Ruddlesden-Popper phase Ca$_4$Sn$_3$O$_{10}$, vanishing stress tensor; DFT (LDA) (remark: not checked against measurements; the Ruddlesden-Popper cell can't hold tilts that may lower it); energy relative to 3 perovskite CaSnO3 + 1 rock-salt CaO: 202.0 meV per formula unit